thermal ALD of Ir on Ir(211) using Ir(CH₂CHCH₂)₃ and O₃ (doses: 10 Pa for 2 s then 100 Pa for 10 s, with 5 s purges) was studied in a mean-field microkinetic model on rev-vdW-DF2 (worse than guessing on published processes) (remark: this model missed its lab check; every site acts as a step edge in the model; the precursor already loosens a ligand as it lands; the model has no sink for the precursor's carbon, so any that stays limits growth; no sign that the precursor is stable; saturation is unsure, as dense layers rebuild the surface; rests on which adsorbates are assumed to crowd each other; the precursor may go on decomposing, so the real window may end far lower; the film may be impure; near this end, the outcome rests on a by-product's vapour pressure, which is very unsure), where its atomic layer deposition window, upper temperature (scanned 50–400 °C) equals 300 °C.